{"formula": "baddeleyite-type HfO2", "case": "Sr_Hf–S_O, charge -1, spin 1/2, on the O site with 3 Hf at a mean 2.08 Å, about C1 symmetry, nucleus: O with 3 Hf at 2.09 to 2.15 Å, 2.56 Å from the atom with the most spin", "xc": "r2SCAN on HSE06 geometries", "remark": "this charge is never the stable one; the sign means little, as η is near 1", "¹⁷O quadrupole coupling constant [MHz]": 1.25}